Calculations on ruthenium interfacial diffusion at the coincidence-lattice interface of Cu(111) against Ta-terminated WC-type TaN(0001) (commensurate 4:3 interface supercell, rotated 30°, TaN strained -0.6%/-0.6%) with r²SCAN (remark: this method missed its lab check; an idealized interface; may depend on the cell's width) yield an activation energy for diffusion along [-101] (including any defect formation energy) of 1.75 eV, an activation energy for diffusion along [1-21] (including any defect formation energy) of 1.75 eV, an activation energy difference relative to bulk diffusion, along the easiest direction of -0.64 eV and an E_a,gb(min) − E_a,bulk + ΔE_seg of -1.69 eV.
With r2SCAN+rVV10, we obtain for a short-circuited Mo(110)/ZrO2(001)/Mo(110) capacitor with a polar Pca2_1 film (8 cation planes thick, bcc Mo strained to fit the film, abrupt single-domain model, polarization counted from cubic fluorite, with 1/2 O added and 1/2 H added for each outermost cation at its top interface, polarized toward the top interface, at the interface that the polarization points toward) (remark: not checked against measurements) an interface distance d from the film's terminal cations to the electrode's first atomic layer of 2.74 angstrom, a buckling of the interfacial electrode plane of 0.28 angstrom, an areal Bader charge density of the nearer half of the electrode of 4.92 e/nm², a mean H Bader charge (outermost H sites of the film) of -0.44 e, a mean O Bader charge (outermost O sites of the film) of -1.25 e and a height of the film's outermost H atom relative to its last cation plane of 2.19 angstrom.
Calculations on a 3-atom Nb cluster on bare rutile TiO2(110) (lowest form found, unreacted with the surface) with r2SCAN+rVV10 (remark: this method missed its lab check; rests on an intact structure that is metastable against reacting with the surface; depends on the slab's thickness) yield an average adatom–adatom binding energy per atom of the cluster, isolated-adatom reference (positive = attractive) of 0.40 eV, an adatom detachment energy (one atom, final state an isolated adatom) of 0.47 eV, an energy per atom relative to the bulk metal of 1.63 eV and an E_b = (E_slab + n E_atom − E_cluster/slab)/n of 5.13 eV.
With r2SCAN with HSE06 band edges, we obtain for the point defect As_Ga in Ga3AlP4 (space group P-43m) (ordered alloy, at the chemical-potential limit that minimizes the defect formation energy, μ_As = 0 eV and μ_Ga = -1.05 eV referenced to the elements) (remark: not checked against measurements) a formation energy at the VBM for charge state +2 of -0.10 eV, a formation energy at the VBM for charge state +1 of 0.62 eV, a formation energy at the VBM for charge state 0 of 1.82 eV, a formation energy at the VBM for charge state -2 of 6.43 eV and a formation energy with the Fermi level at midgap of 1.77 eV.
Calculations on substitutional gold paired with the vanadium interstitial in diamond cubic elemental silicon (-1 charge state, S = 3/2, near-C3v symmetry) with HSE (remark: sensitive to the k-mesh) yield a total spin population on the Au atoms of -0.04 electrons, a total spin population on the Si atoms of 0.57 electrons and a total spin population on the V atoms of 2.48 electrons.
Calculations on an O atom (bonded to 2 In and 1 Ga; to 3 In and 1 Ga without the defect; 3.48 Å from the defect) at an O vacancy (charge 0; the missing O was bonded to 4 In; nearest metals In at 2.0 Å, In at 2.1 Å, In at 2.5 Å, In at 2.7 Å and Ga at 3.4 Å) in amorphous multicomponent oxide with In, Ga and Zn cations in a mole ratio of 4:1:1 with LAK on r2SCAN geometries (remark: such values missed their lab check; a learned potential made the glass; the sign means little, as η is near 1) yield a ¹⁷O NMR quadrupolar coupling parameter C_Q of 3.30 MHz.
With HSE06-D3(BJ)//r2SCAN+rVV10 with a ωB97M-V cluster correction, we obtain for the reaction GeH3SiH3(g) → GeH3* + SiH3* (dissociative adsorption) at two bonded surface atoms (bare Ge and bare Ge) on otherwise H-covered Ge(110) (1.36 nm² cell) (remark: r2SCAN+rVV10 missed its lab check on barriers; a lower path may exist) a transition-state energy relative to the adsorbed state of 0.71 eV, an E_TS − E(separated reactants) of 0.18 eV and a maximum uphill energy along the reaction pathway, from any state to any later one of 0.71 eV.
With ωB97M-V with measured sublimation enthalpies and rev-vdW-DF2's formation energy of the solid, we obtain for the reaction TiF4(gas) + 12 SiH2I2(gas) ⟶ TiSi2(solid) + 6 SiI4(gas) + 4 SiH3F(gas) + 6 H2(gas) (remark: this method missed its lab check) a change in enthalpy on reaction, ΔH, at 298 K of -1.30 eV.
With transition-state theory on r2SCAN+rVV10, we obtain for a single Zn adatom at an A step (with a square microfacet) of Ir(111) (remark: this method missed its lab check on barriers; only a scale, as the barrier is under 3 kT) a single-path rate of terrace migration by hopping at 400 °C of 2e+11 s⁻¹.
With r2SCAN+rVV10, we obtain for the etch step *NiBr + *Br → NiBr2(g) (the Ni is an adatom, and takes Br from the terrace) on NiAl(110) with 4.3 Br per nm² on the terrace (0.92 nm² surface cell) (remark: a structure isn't fully relaxed) a nickel-bromine distance in the transition-state geometry, for the bond that forms of 2.73 angstrom, an Al-Br separation at the saddle point (bond broken in the reaction) of 3.20 angstrom, a Ni-Br separation at the saddle point (bond broken in the reaction) of 3.00 angstrom and a ν_imag of the transition state (lower bound) of 51 cm-1.
Calculations on the reaction Hf(NH3)Cp2Cl* → Hf(NH3)Cp2* + Cl* on Hf/N-terminated HfN(100) with harmonic transition-state theory on r2SCAN+rVV10//rev-vdW-DF2 (remark: the same calculation in rev-vdW-DF2 missed its lab check on barriers) yield a log₁₀ of the forward rate constant k_f (s⁻¹) at 200 °C of 7.9, a log₁₀ of the forward rate constant k_f (s⁻¹) at 300 °C of 8.8, a log₁₀ of the forward rate constant k_f (s⁻¹) at 400 °C of 9.4 and a log10 of the reverse rate coefficient in s⁻¹ per surface site at 300 °C, for unit coverages of the reacting species of -3.9.
Calculations on the aqueous cleavage of the Si-O bond of Si(CH=CH2)(CH3)2-OSiH3 (a cluster model of a silylated oxide or low-k film) by OH⁻ (plus 3 explicit H2O, etchant conc. 1 M, proceeding associatively) with ωB97M-V/C-PCM//B3LYP-D4 (remark: this method missed its lab check) yield a Gibbs free energy of association of the separated reactants into the reactant complex at 25 °C of 45.8 kJ/mol, a ΔG of TS1 for Si-O bond formation at 25 °C with respect to the separate reactants of 63.8 kJ/mol, a ΔG of the adduct intermediate with respect to the separate reactants at 25 °C of 55.5 kJ/mol, a Gibbs free energy of TS2 (Si–O bond cleavage) relative to the separated reactants at 25 °C of 62.2 kJ/mol and a ΔG(separated reactants → product complex) at 25 °C of 1.6 kJ/mol.
Calculations on an ordered monolayer of the phosphonic acid C12H24F3O3P (R-PO(OH)2 → RPO3H* + ½ H2, R = 12,12,12-trifluorododecyl) on pristine Ta(110) (surface density 3.72 molecules per nm², 2 in each cell) with BEEF-vdW on rev-vdW-DF2 geometries (remark: this kind of calculation missed its lab check; such changes were mostly too negative) yield a coating-induced work function change of -0.82 eV.
Calculations on HNMe2 adsorbed on α-cristobalite SiO2(101) with 4.9 NH2 per nm² (coverage 0.61 per nm², intact) with ωB97M-V//r2SCAN+rVV10 (remark: not checked against measurements; the surface is metastable, as it has a lower form) yield an E_slab+ads − E_slab − E_ads,free of -0.54 eV.
Calculations on N on O's site next to Sr on Hf's site in HfO2 (space group Pca21) (in its lowest form at each charge) with HSE (remark: not checked against measurements) yield a lowest principal value of the force dipole tensor at defect charge q = -1, Fermi level at the top of the valence band (positive when it dilates the crystal) of 12.8 eV, a second-largest principal value of the elastic dipole tensor P_ij at q = -1 with the Fermi level at the valence band edge (positive sign for expansion) of 20.3 eV and a largest principal value of the elastic dipole tensor in charge state -1 with the Fermi level at the VBM (positive for lattice expansion) of 24.0 eV.
With PBE0-D3(BJ)//ωB97X-D3(BJ), we obtain for the gas-phase ion-pair formation e⁻ + La(vinyl)3 → La(vinyl)2⁺ + C2H3⁻ + e⁻ (remark: not checked against measurements) a thermodynamic threshold energy at 0 K of 7.47 eV.
With r2SCAN on PBEsol geometries, we obtain for W30Si45N25 (amorphous) (liquid-quenched) (remark: not fully relaxed; a learned potential made the glass) a total DOS per atom at the Fermi energy of 0.29 states/(eV atom).
Calculations on a surface Ga atom (bonded to 3 O, and to Cl of the adsorbate; 0.1 Å above the adsorbate-free surface's top heavy atom; Ga-O 1.81 to 1.91 Å, Ga-adsorbate Cl 2.22 Å) beside reacted ZrCl4 (split into Cl3Zr (on Ga and O) and Cl (on Ga)) on bare (010) face of beta-Ga2O3 (adsorbed at an areal density of 0.73/nm²) with PBEsol ΔSCF on r2SCAN+rVV10 geometries (remark: its lab check passed, but had no case like this; the surface is metastable, as it has a lower form; other products may be lower) yield a binding energy offset of the gallium 2p3/2 photoemission peak from the substrate's own peak of 0.67 eV.
With transition-state theory with Eckart tunneling on PBE0-D3(BJ)//ωB97X-D3(BJ), we obtain for the gas-phase ligand exchange Cu(dmap)2 + AlH(CH3)2 → CuH(dmap) + Al(dmap)(CH3)2 (dmap: 1-dimethylamino-2-propoxide) (remark: not checked against measurements; in ωB97M-V at 300 °C it's limited by collisions, so only an upper bound; overstated, as the saddle lies below the reactants; the pair may be trapped as a complex) a log10(k_∞/cm³ molecule⁻¹ s⁻¹) at 100 °C of -9.5, a log10(k_∞/cm³ molecule⁻¹ s⁻¹) at 200 °C of -9.4, a log10(k_∞/cm³ molecule⁻¹ s⁻¹) at 300 °C of -9.4 and a log10(k_∞/cm³ molecule⁻¹ s⁻¹) at 400 °C of -9.4.
Calculations on wz-Zn0.67Mg0.33O with Sc and compensating vacancies on 8.33% and 4.17% of the cation lattice sites, respectively (zero external stress, random alloy modelled by one Zn26Mg16Sc4O48 SQS, no domain walls) with HSE (remark: not checked against measurements) yield a piezoelectric coefficient e31 of -0.43 C m⁻², a piezoelectric coefficient e15 of -0.31 C m⁻² and an e31,f of -1.82 C m⁻².
With GGA-PBEsol, we obtain for a superlattice of alternating rutile TiO2 and SnO2 layers in the (101) orientation (3/1 periodicity in cation planes, stress-free cell of Pc symmetry, with a, b and c following the ideal rutile axes) (remark: not checked against measurements; the rutile cell can't hold a distortion that may lower it; functionals disagree on whether it's polar; the cell is polar, so this may be a frozen ferroelectric's response; undoped rutile TiO2 comes out much too soft) a P_ionic from formal oxidation states of 3.6 μC cm⁻².
Calculations on the (B_Mg–H_i) defect complex in rock-salt magnesia (charge +1, spin 1/2, about Cs symmetry, nucleus: O with 1 B at 1.47 Å and 4 Mg at 2.12 to 2.24 Å, 1.47 Å from the atom with the most spin) with HSE (remark: this charge is never the stable one) yield a ¹⁷O A_iso of -18.1 MHz, a uniaxial hyperfine constant b of the oxygen-17 nucleus (A∥ = a + 2b) of -5.28 MHz, a ¹⁷O nuclear quadrupole coupling e²Qq/h of -4.39 MHz, an asymmetry parameter of the electric-field-gradient (EFG) tensor of 0.19, a ∫(ρ↑ − ρ↓) dV over the atom's Voronoi cell of 0.029 electrons and a net s-electron spin within the atom's projector augmented-wave sphere of 0.002 electrons.
With HSE06-D3(BJ)//r2SCAN+rVV10, we obtain for the ligand transfer F* + GeCl4 → Cl* + GeFCl3, which hands Cl to a top In atom (originally bonded to 6 F) on (01-12) surface of InF3 (1.17 nm² surface cell) (remark: r2SCAN+rVV10 missed its lab check on barriers; a more strongly bound state lies off this path) a max_(i<j) (E_j − E_i) along the reaction path, including desorption of 0.33 eV.
With r2SCAN+rVV10//rev-vdW-DF2, we obtain for the reaction SiH3CH3* → SiH2CH3* + H* on Si-terminated Mo3Si(110) precovered with 7.4 CH3 per nm² (1.35 nm² cell) (remark: the same calculation in rev-vdW-DF2 missed its lab check on clean surfaces' barriers; the layer has a lower arrangement that the search missed; the layer rearranges into a higher form than its reference, and a lower one may exist) a ΔE_a,app (covered − clean), with gas-phase reference states of 1.11 eV.
With r²SCAN, we obtain for V_O + 2 H near the a-Al2O3/a-SiO2 interface (1.2 angstroms inside the Al2O3 (amorphous) from interface 1) (remark: one site in one model; includes a wider rearrangement of the stack; an unsure charge correction; a lower structure may be missing; not checked against measurements) an interstitial-H binding energy (positive if bound) relative to 2 separate H_i 2.1 Å into amorphous Al2O3, Fermi energy at the a-Al2O3 gap center of 1.09 eV.
With PBEsol on HSE06 geometries, we obtain for the (Al_Si–Ti_Si) defect complex in beta-trisilicon tetranitride (charge 0, spin 1/2, about C1 symmetry, nucleus: Si with 4 N at 1.72 to 1.77 Å, 1.77 Å from the atom with the most spin, the lower in isotropic coupling's size of 2 such) a ∫(ρ↑ − ρ↓) dV over the atom's Voronoi cell of 0.003 electrons.
Calculations on an O atom (bonded to 2 In and 2 Zn; 3.29 Å from the defect) at an O vacancy (charge 0; the missing O was bonded to 3 In and 1 Ga; nearest metals In at 1.9 Å, In at 2.1 Å, In at 2.3 Å, Ga at 2.9 Å and Zn at 3.3 Å) in amorphous multicomponent oxide with In, Ga and Zn cations in a mole ratio of 3:1:2 with LAK on r2SCAN geometries (remark: such values missed their lab check; a learned potential made the glass) yield a ¹⁷O NMR quadrupolar coupling parameter C_Q of 2.35 MHz.
With HSE, we obtain for a Zr atom (bonded to 6 O at 1.97 to 2.23 Å; 2.4 Å from the defect's centre; 3.8 Å into the orthorhombic Hf0.5Zr0.5O2 from the interface) at an O vacancy (charge +2; 5.9 Å into the orthorhombic Hf0.5Zr0.5O2 from the interface) in a stack of orthorhombic Hf0.5Zr0.5O2(100) on amorphous SiO2 (remark: one small model of the interface; the alloy is an ordered stand-in) a q_IAO(Zr) in the ground state of 1.58 e.
Calculations on an ordered monolayer of the phosphonic acid C11H23O3P (R-PO(OH)2 → RPO3H* + ½ H2, R = undec-10-enyl) on pristine Al(111) (surface density 4.84 molecules per nm², 1 in each cell) with rev-vdW-DF2 (remark: not checked against measurements) yield a Φ_bare of 4.32 eV.
Calculations on the gas-phase dissociation MnCp(CO)(CNMe) → Mn(CO)(CNMe) + Cp (CNMe: methyl isocyanide) with r2SCAN-D4//ωB97X-D3(BJ) (remark: not checked against measurements; a ground state's spin is unsure) yield a bond cleavage energy at 0 K of 3.46 eV.
Calculations on the point defect Ag_Al in Al8SbAs7 (space group F-43m) (ordered-alloy host, Wyckoff position 16e, coordinated by 4 As atoms (mean bond length 2.48 Å)) with r²SCAN yield a closest silver–arsenic distance, charge state -1 of 2.56 angstrom, an off-center displacement of Ag (charge state -1) of 0.04 angstrom, a closest silver–arsenic distance, charge state -2 of 2.55 angstrom and an off-center displacement of Ag (charge state -2) of 0.03 angstrom.
With RPBE//rev-vdW-DF2, we obtain for Mo(OH)Cl4(ads) → MoCl4(ads) + OH(ads) on Mo5Si3(110) with Si termination an E_TS − E_IS, with the adsorbed reactant as initial state of 0.19 eV.